First-principles data

At the DFT (r2SCAN) level, the (100) surface plane of orthorhombic NiP3Si2 (Imm2) (film thickness 10.5 Å) shows a density of states within about 0.2 eV of the Fermi energy of 0.417 states/eV per atom. According to rSCAN, a (100) thin film of Nb-Al compound NbAl3 (≈8-Å-thick layer) has a density of states within about 0.2 eV of the Fermi energy of 0.558 states/eV per atom. At the DFT (PBEsol) level, monoclinic Ni-Al compound Ni3Al4 (C2/m) shows a density of states within about 0.2 eV of the Fermi energy of 0.507 states/eV per atom. At the rSCAN level, the (110) surface plane of B1 InP (film thickness 7.7 Å) shows a density of states within about 0.2 eV of the Fermi energy of 0.277 states/eV per atom. At the DFT (PBE) level, the (110) surface plane of orthorhombic titanium vanadium silicide TiVSi4 (F222) (film thickness 6.1 Å) shows a density of states within about 0.2 eV of the Fermi energy of 0.858 states/eV per atom. At the DFT (PBE) level, the (100) surface plane of tetragonal Co-Cu compound Co2Cu (I4/mmm) (film thickness 3.8 Å) shows a density of states within about 0.2 eV of the Fermi energy of 1.182 states/eV per atom, a spin polarization P close to the Fermi level of -72.11 % and a highest spin moment of any atom of 1.907 Bohr magnetons. At the PBE+D3(BJ) level, the (110) surface of fcc Ca (Fm-3m) (9.6 Å film) shows a density of states within about 0.2 eV of the Fermi energy of 1.465 states/eV per atom. According to DFT (PBEsol), the (110) surface plane of orthorhombic Ge2Si2TaTi (F222) (film thickness 6.3 Å) has a density of states within about 0.2 eV of the Fermi energy of 0.534 states/eV per atom.